InAlO3 (space group R3m, #160), (11-20)-plane biaxial strain: -2%; DFT-PBEsol (remark: doubtful); d_max from Al to its first coordination shell 1.882 Å
Ga6AlP2As5 (space group Cm, #8), -1% strain applied along the [100] axis; DFT-PBE; d_max from Al to its first coordination shell 2.474 Å; average lateral strain 0.293 %
CdAl2Se2Te2 (space group C2, #5), (001)-plane biaxial strain: -1.5%; DFT-PBEsol; d_max from Al to its first coordination shell 2.624 Å; lattice strain Δd/d0 of the (001) planes 1.129 %
ordered TaGa0.5Al0.5 (space group Pmmm, #47), (001)-plane biaxial strain: -1.5%; DFT-PBEsol; d_max from Al to its first coordination shell 2.835 Å; lattice strain Δd/d0 of the (001) planes 0.750 %
AlB2N3 (space group Cmcm, #63), at 8 GPa; rev-vdW-DF2; d_max from Al to its first coordination shell 1.812 Å; dilatation ΔV/V -12.91 %
Ga3Al3NAs5 (space group Pm, #6), -1.2% strain applied along the [001] axis; DFT-PBEsol; d_max from Al to its first coordination shell 2.411 Å; average lateral strain 0.338 %
ScIn4AlN6 (space group Cm, #8), -1% strain applied along the [100] axis; DFT-PBE; d_max from Al to its first coordination shell 2.007 Å; average lateral strain 0.310 %
Ga4AlP5 (space group Imm2), -1.2% biaxial strain in the (001) plane; DFT-PBE; d_max from Al to its first coordination shell 2.370 Å; lattice strain Δd/d0 of the (001) planes 1.032 %